SrGeN2 (I-42d), neutral Ge vacancy, 32-atom cell, from the pure elements by HSE (remark: doubtful: it includes the strain energy of another functional's geometry) => formation enthalpy 7.95 eV
ordered Ge0.125Si0.875 (Pmn2_1, orthorhombic), point defect Si_i×, 32-atom cell, Si-rich growth conditions by r²SCAN => formation enthalpy 4.13 eV
TaMoSe3Te (Pmm2), neutral Te vacancy, 24-atom cell, from the pure elements by optB88-vdW (remark: doubtful: the cells may differ in a second way, such as a distortion that only some of them made, so their differences needn't come from the stated change) => formation enthalpy 2.13 eV
ordered PbSe0.75Te0.25 (I4/mmm, tetragonal), point defect Se_Te×, 32-atom supercell, elemental reference states by PET-MAD-S 1.6 (machine-learned potential) => formation enthalpy -0.50 eV
Ga1 Pt1 V1 (Cmcm, orthorhombic), point defect Pt_Ga×, 24-atom supercell, elemental reference states by PET-OMat-S (machine-learned potential) => formation enthalpy -0.33 eV
Ag1 Al7 Pt5 Ru2 (Cm, monoclinic), point defect V_Pt× (site 5 of 5), 45-atom supercell, elemental reference states by r²SCAN => formation enthalpy 2.91 eV
CdZnSnSe4 (I-4), neutral O interstitial, 35-atom cell, from the pure elements by MS-B86bl (remark: doubtful: it includes the strain energy of another functional's geometry) => formation enthalpy -0.04 eV
BiP (P2/m), neutral P vacancy, 32-atom cell, Bi-rich by r2SCAN+SOC (remark: doubtful: it includes the strain energy of another functional's geometry) => formation enthalpy 1.32 eV
ordered Sb2Se1.5Te1.5, point defect V_Sb× (site 1 of 4) in a sheet, 20-atom supercell, elemental reference states by MACE-MPA-0 (machine-learned potential) => formation enthalpy 1.39 eV
Al2 Mn1 Ti1 (P4/mmm, tetragonal), point defect C_i×, 32-atom supercell, elemental reference states by r²SCAN => formation enthalpy -0.79 eV
ordered W0.5Mo1.5C (P2, monoclinic), point defect O_i×, 24-atom supercell, elemental reference states by GGA-PBEsol => formation enthalpy -0.11 eV
Cr2 K2 O8 Pb1 (R-3m, rhombohedral), point defect V_O× (site 1 of 2), 26-atom supercell, elemental reference states by r2SCAN+rVV10 (remark: doubtful: it includes the strain energy of another functional's geometry) => formation enthalpy 4.06 eV
Ga4NAs3 (Amm2), neutral Ga vacancy (next to 2 N), 32-atom cell, from the pure elements by GGA-PBEsol => formation enthalpy 1.47 eV
Ge2 Pt1 Zr6 (P31m, trigonal), point defect Pt_Ge×, 27-atom supercell, elemental reference states by HSE (remark: doubtful: it includes the strain energy of another functional's geometry) => formation enthalpy 0.48 eV
HfZr2TaSe8 (C2/m), neutral Se vacancy (site 1 of 4), 24-atom cell, from the pure elements by HSE06+D3(BJ) (remark: doubtful: it includes the strain energy of another functional's geometry) => formation enthalpy 4.11 eV
Au1 Ba1 In3 (I4mm, tetragonal), point defect Au_In× (5-fold site), 25-atom supercell, elemental reference states by PET-OMAD-S (machine-learned potential) => formation enthalpy -0.10 eV
CaNi2Ga (P63/mmc), neutral Ni-on-Ga antisite, 32-atom cell, from the pure elements by HSE (remark: doubtful: it includes the strain energy of another functional's geometry) => formation enthalpy 1.62 eV
Au1 Ca2 Cu1 (P4/mmm, tetragonal), point defect V_Au×, 32-atom supercell, elemental reference states by r2SCAN+SOC => formation enthalpy 1.64 eV
N1 W1 Zr1 (P4/nmm, tetragonal), point defect V_N×, 24-atom supercell, elemental reference states by HSE (remark: doubtful: it includes the strain energy of another functional's geometry) => formation enthalpy -0.50 eV
ordered Hf0.6Zr0.4S1.8Se0.2 (P3m1, trigonal), point defect V_Zr× (site 1 of 2), 45-atom supercell, elemental reference states by r2SCAN+D3(BJ) => formation enthalpy 7.82 eV
Al2 Co1 Hf1 (P4/mmm, tetragonal), point defect V_Co×, 32-atom supercell, elemental reference states by r2SCAN+rVV10 (remark: doubtful: it includes the strain energy of another functional's geometry) => formation enthalpy 1.16 eV
CsPO3 (Pnma), neutral O vacancy (2-fold site), 40-atom cell, from the pure elements by r²SCAN => formation enthalpy 4.18 eV
Pd3 Pt1 (I4/mmm, tetragonal), point defect V_Pd× (site 1 of 2), 32-atom cell, Pd-rich growth conditions by r²SCAN => formation enthalpy 1.26 eV
Al5 Cu3 Ir2 (C2/m, monoclinic), point defect V_Al× (next to 5 Al, 4 Cu and 2 Ir), 30-atom supercell, elemental reference states by HSE (remark: doubtful: it includes the strain energy of another functional's geometry) => formation enthalpy 2.70 eV
Ac1 Se4 Tl2 Y1 (P2/m, monoclinic), point defect Y_Tl× (site 1 of 2), 32-atom supercell, elemental reference states by r²SCAN => formation enthalpy -0.65 eV
Ca4Ag3Bi8 (P-4m2), neutral Ag vacancy (site 3 of 3), 30-atom cell, from the pure elements by GGA-PBEsol => formation enthalpy 0.39 eV
Pd1 S8 Ti4 (C2/m, monoclinic), point defect V_S× (site 2 of 3), 26-atom supercell, elemental reference states by GGA-PBEsol => formation enthalpy 2.55 eV
ordered Ga0.75Al0.25Se0.625S0.375 (P3m1, trigonal), point defect H_i×, 48-atom supercell, elemental reference states by DFT-LDA (remark: doubtful: it includes the strain energy of another functional's geometry) => formation enthalpy 1.19 eV
Al1 Mg2 S8 Ti3 (R-3m, rhombohedral), point defect Mg_Ti×, 28-atom supercell, elemental reference states by TM (remark: doubtful: it includes the strain energy of another functional's geometry) => formation enthalpy -0.03 eV
Co1 Ni2 Si2 Ti1 (P2_1/m, monoclinic), point defect V_Ni× (4-fold site), 24-atom supercell, elemental reference states by r2SCAN-L (remark: doubtful: it includes the strain energy of another functional's geometry) => formation enthalpy 1.55 eV
Al4 La2 Ni1 Pt3 (P-4m2, tetragonal), point defect Pt_i×, 30-atom supercell, elemental reference states by DFT-LDA (remark: doubtful: it includes the strain energy of another functional's geometry) => formation enthalpy -1.37 eV
Fe2 Ni3 Pd1 Pt2 (P4mm, tetragonal), point defect Ni_Pt×, 32-atom supercell, elemental reference states by GAM (remark: doubtful: it includes the strain energy of another functional's geometry) => formation enthalpy -0.05 eV